First-principles data

r²SCAN run on Cd2HgZnTe4 (space group Cm), +4.5% shear strain between [001] and [010] finished: hole eff. mass (directional harmonic avg.) = 0.164 mₑ, energy difference ΔE with respect to the unstrained lattice = 3.821 meV atom⁻¹, τ_shear = 0.810 GPa
r²SCAN+D3(BJ) run on K₂Ga₂S₃Se (space group No. 160), lattice parameters set to Tl₂Ga₂S₃Se values finished: electronic density of states near the Fermi level (within about 0.2 eV) = 0.849 states/eV per atom
PET-OMat-S (machine-learned potential) run on VRuCu₂ (space group No. 123) finished: Voigt–Reuss–Hill shear modulus = 89.82 GPa, Young's modulus E in the Hill approximation = 234.0 GPa, elastic tensor component C11 = 299.4 GPa, elastic tensor component C12 = 199.8 GPa, elastic tensor component C13 = 133.8 GPa, elastic tensor component C33 = 264.5 GPa
r²SCAN run on Ca4Bi2O (space group I4/mmm), +1.5% biaxial strain in the (100) plane finished: average volume per atom = 27.2 Å³ per atom